Calculated properties

ordered SrZr<sub>0.5</sub>Ti<sub>0.5</sub>O<sub>3</sub> (No. 225) by DFT-r2SCAN => enthalpy of formation -3.50 eV atom⁻¹
CaNi2Ge2 (I4/mmm) by DFT-r2SCAN => enthalpy of formation -0.56 eV atom⁻¹
Li<sub>2</sub>MgH<sub>4</sub> (No. 55) by r²SCAN+rVV10 => enthalpy of formation -0.37 eV atom⁻¹
Sc<sub>6</sub>Fe<sub>2</sub>In (No. 71) by DFT-r2SCAN => enthalpy of formation -0.17 eV atom⁻¹
spinel MgCo<sub>2</sub>O<sub>4</sub> by DFT-r2SCAN => enthalpy of formation -1.84 eV atom⁻¹
beta-VTeO<sub>4</sub> (No. 14) by DFT-r2SCAN => enthalpy of formation -1.86 eV atom⁻¹
K<sub>6</sub>SrBr<sub>8</sub> (No. 225) by DFT-r2SCAN => enthalpy of formation -2.07 eV atom⁻¹
CsCrN<sub>2</sub> (No. 227) by DFT-r2SCAN => enthalpy of formation -0.57 eV atom⁻¹